LDA gives rhombohedral FePd2Au [R-3m] a density of electronic states g(E) within roughly 0.2 eV on either side of the Fermi level of 0.636 states/eV per atom, an average Fermi velocity of 4.992 10⁵ m/s, a spin polarisation near the Fermi level of -54.02 % and a maximum local spin moment of 2.932 μB.